HSE12s predicts that a (001)-oriented film of Al2Ni2Co (ca. 7 Å thick, in the ordered crystal's own setting, outermost Ni sites occupied by Ag) has a magnetic moment per atom of 0.27 μB/atom.
r2SCAN+rVV10 predicts that Ir8Rh2Co (C2/m) has a magnetic moment per atom of 0.19 μB/atom.
r2SCAN meta-GGA predicts that a (10-10) slab of FeMnAs (No. 189) (16.1 Å thick film) has a magnetic moment per atom of 1.74 μB/atom.
PBEsol+SOC predicts that a (110) slab of AgNiPt4 (No. 123) (5.8 Å thick film) (remark: doubtful) has a magnetic moment per atom of 0.12 μB/atom.
r2SCAN meta-GGA gives a (101) slab of Ga4Ru5Mn (No. 123) (11.7 Å thick film) (remark: doubtful) a magnetic moment per atom of 0.34 μB/atom.
DFT-LDA predicts that Cr2LaP2 (No. 139) has a magnetic moment per atom of 0.34 μB/atom.
optPBE-vdW gives Ti3Cu8 (No. 12) a magnetic moment per atom of 0.08 μB/atom.
PBEsol+D3(BJ)-ATM gives a (100) slab of InPt2U2 (No. 127) (3.8 Å thick film) (remark: not the ground state) a magnetic moment per atom of 1.08 μB/atom.
r2SCAN meta-GGA predicts that a (110)-oriented film of NiRh2Cs2S4 (ca. 8 Å thick, in the ordered crystal's own setting, outermost S sites occupied by O) has a magnetic moment per atom of 0.15 μB/atom.
DFT (PBEsol) gives the (100) surface of HfZrCoSi2 (I-4m2) (5.7 Å film) a magnetic moment per atom of 0.00 μB/atom.
DFT (PBEsol) gives the (110) surface of Hf2ZrCo3 (P4/mmm) (6.6 Å film) a magnetic moment per atom of 0.00 μB/atom.
HSE06 hybrid DFT predicts that NiPrON (No. 47) has a magnetic moment per atom of 0.49 μB/atom.
HISS gives a (110) slab of Cu2NiPd3 (No. 123) (8.3 Å thick film) (remark: doubtful: the cells may be in different spin or electronic states, so their differences needn't come from the stated change) a magnetic moment per atom of 0.25 μB/atom.
DFT (PBEsol) gives a (001) slab of In6Co4Ca (No. 121) (4.8 Å thick film) a magnetic moment per atom of 0.39 μB/atom.
HSE06 hybrid DFT gives Mn12Ge2SnSi (No. 202) a magnetic moment per atom of 2.94 μB/atom.
DFT-LDA gives a (100) slab of CoSi (No. 62) (7.9 Å thick film) a magnetic moment per atom of 0.16 μB/atom.
SOGGA gives the (10-10) surface of Nb2FeGa3 (P63/mmc) (8.7 Å film) (remark: doubtful) a magnetic moment per atom of 0.00 μB/atom.
DFT (PBEsol) predicts that Fe3Ir (Fm-3m) has a magnetic moment per atom of 2.23 μB/atom.
r2SCAN meta-GGA gives MnCo3Fe4 (No. 47) a magnetic moment per atom of 2.48 μB/atom.
DFT (PBEsol) gives a (110) slab of Al4Cr (No. 87) (9.1 Å thick film) a magnetic moment per atom of 0.16 μB/atom.
r2SCAN meta-GGA predicts that TlSmSe2 (No. 166) has a magnetic moment per atom of 1.28 μB/atom.
r2SCAN+D3(BJ) predicts that a (110) slab of RhLaBa2O6 (No. 225) (6.0 Å thick film) has a magnetic moment per atom of 0.20 μB/atom.
HSE06 hybrid DFT gives a (010) slab of NbCrCa2O6 (No. 14) (5.5 Å thick film) (remark: not the ground state) a magnetic moment per atom of 0.30 μB/atom.
r2SCAN meta-GGA gives the (010) surface of Ca2MnBiO6 (C2/m) (8.3 Å film) (remark: not the ground state) a magnetic moment per atom of 0.27 μB/atom.
r2SCAN meta-GGA predicts that Ga4Co4RhIr3Hf4 (No. 215) has a magnetic moment per atom of 0.25 μB/atom.
r2SCAN meta-GGA gives the (110) surface of Fe5Sb4 (I4/m) (6.5 Å film) a magnetic moment per atom of 1.32 μB/atom.
r2SCAN meta-GGA predicts that the (100) surface of CeZn2Al2 (I4/mmm) (4.2 Å film) has a magnetic moment per atom of 0.28 μB/atom.
r2SCAN meta-GGA gives a (001) slab of PtCo (No. 129) (14.4 Å thick film) a magnetic moment per atom of 1.16 μB/atom.
DFT (PBEsol) gives Ga3Co7 (No. 12) a magnetic moment per atom of 0.75 μB/atom.
r2SCAN meta-GGA gives a (010) slab of Pd13Rh2 (No. 2) (11.6 Å thick film) (remark: doubtful) a magnetic moment per atom of 0.57 μB/atom.
WC gives the (11-20) surface of NiCu5 (P-3m1) (5.0 Å film) a magnetic moment per atom of 0.07 μB/atom.
DFT (PBEsol) predicts that MnNa2Br2Cl2 (No. 25) has a magnetic moment per atom of 0.71 μB/atom.